First-principles data

Sn2Cd6S7Se (space group P3m1) was studied in PBEsol, where its CBM effective mass equals 0.28 m₀.
Cu4Al2InBS8 (space group C2) (-1% biaxial strain in the (001) plane) was studied in TM, where its CBM effective mass equals 0.26 m₀.
Within r2SCAN, SrBi2SnO6 (space group R3) (-0.8% biaxial strain in the (10-10) plane) is found to have a CBM effective mass of 0.98 m₀.
Within HSE06, BaNa2GeSSe3 (space group Cm) (+2% biaxial strain in the (001) plane, other dimensions held) is found to have a CBM effective mass of 0.47 m₀.
NaLi2Rh3S6 (space group R-3) (+1.6% uniaxial strain along [0001]) was studied in HSE06, where its CBM effective mass equals 0.56 m₀.
PAt3 (space group R-3) (-0.75% biaxial strain in the (0001) plane) was studied in r²SCAN+D3(BJ) (remark: doubtful), where its CBM effective mass equals 0.47 m₀.
K2Li2HfSe4 (space group C2/m) was studied in rev-vdW-DF2 (remark: doubtful), where its CBM effective mass equals 0.45 m₀.
Within PBEsol, Ba2Ca2AsBiS (space group I4mm) is found to have a CBM effective mass of 0.17 m₀.
PbZn7O8 (space group P3m1) was studied in r2SCAN, where its CBM effective mass equals 0.63 m₀.
InGaS3 (space group Cmc21) (-1.2% biaxial strain in the (010) plane) was studied in r²SCAN+rVV10, where its CBM effective mass equals 0.25 m₀.
Ga2SeS (space group R3m) (-1% biaxial strain in the (0001) plane) was studied in r²SCAN+D4, where its CBM effective mass equals 0.41 m₀.
BaScAlO4 (space group Imma) was studied in r2SCAN, where its CBM effective mass equals 0.71 m₀.
Within r2SCAN, Cs2ZnSi (space group Cmcm) (remark: doubtful) is found to have a CBM effective mass of 0.57 m₀.
WMo2Se6 (space group P-6m2) (-3% biaxial strain in the (0001) plane) was studied in rev-vdW-DF2, where its CBM effective mass equals 0.47 m₀.
Within rev-vdW-DF2, NbOBrI2 (space group C2/m) (-1% biaxial strain in the (010) plane) is found to have a CBM effective mass of 2.36 m₀.
Within PBEsol, CoPTe (space group P213) is found to have a CBM effective mass of 1.63 m₀.
Within r2SCAN, tin carbide (space group P63mc) (-0.8% uniaxial strain along [11-20]) is found to have a CBM effective mass of 0.10 m₀.
Within mTASK, C6H3I3 (space group P212121) (at 6 GPa) is found to have a CBM effective mass of 0.96 m₀.
Within SCAN, TiBr2I2 (space group Cmmm) (+1.8% shear strain between [001] and [100]) (remark: doubtful) is found to have a CBM effective mass of 0.62 m₀.
ordered MgSe0.125Te0.875 (space group Fmm2) (-1.5% biaxial strain in the (100) plane) was studied in WC, where its CBM effective mass equals 0.18 m₀.
Within GLLB-SC, SrMoS4 (space group I41/amd) (+4.5% biaxial strain in the (001) plane) is found to have a CBM effective mass of 0.80 m₀.
Within PBEsol, Tl2CdPbS4 (space group I-42m) is found to have a CBM effective mass of 0.41 m₀.
Within mBJ, cesium iodate (space group R3m) (-2.4% biaxial strain in the (0001) plane, other dimensions held) is found to have a CBM effective mass of 0.58 m₀.
calcite-type iron borate was studied in PBEsol (remark: doubtful), where its CBM effective mass equals 1.72 m₀.